DFT results

## ordered In0.75Al0.125Ga0.125P in Amm2
DFT (r2SCAN) results
remark: doubtful
density of states within about 0.4 eV of the Fermi level: 0.386 states/eV per atom

## CoNb3S6 in P6322, +3% biaxial strain in the (0001) plane, other dimensions held
DFT-LDA results
density of states within about 0.4 eV of the Fermi level: 0.545 states/eV per atom

## monoclinic Nb6C5, +4.5% biaxial strain in the (010) plane
DFT (PBEsol) results
density of states within about 0.4 eV of the Fermi level: 0.353 states/eV per atom
energy relative to the unstrained cell: 71.55 meV/atom
mean in-plane stress, positive in tension: 19.94 GPa

## orthorhombic tungsten ditelluride, -3.6% biaxial strain in the (001) plane
rev-vdW-DF2 results
density of states within about 0.4 eV of the Fermi level: 0.269 states/eV per atom
energy relative to the unstrained cell: 38.69 meV/atom
mean in-plane stress, positive in tension: -7.053 GPa

## AlCd2AgTe4 in Pmm2
DFT (PBEsol) results
density of states within about 0.4 eV of the Fermi level: 0.044 states/eV per atom

## NbHfO4 in P21
TPSS results
remark: doubtful
density of states within about 0.4 eV of the Fermi level: 0.400 states/eV per atom

## MoTaS2Se2 in P3m1
DFT-LDA results
remark: doubtful
density of states within about 0.4 eV of the Fermi level: 0.349 states/eV per atom

## VO2 in I4/mmm
DFT (PBE) results
density of states within about 0.4 eV of the Fermi level: 0.398 states/eV per atom
spin polarisation near the Fermi level: 73.91 %
largest spin moment on one atom: 1.096 μB